Crystal & Space group & Case & Functional & Metastable acceptor ionization energy (-1/0) [eV] & Metastable charge-state transition level (-1/0) under the CBM [eV] & Metastable charge-state transition level (-2/-1) referenced to the VBM [eV] & Metastable charge-state transition level (-2/-1) under the CBM [eV] \\
\hline
hafnia & Pca2$_{1}$, #29 & (F$_\text{O}$ + La$_\text{Hf}$) complex & HSE06 hybrid DFT & 5.60 & 0.48 & 5.46 & 0.63 \\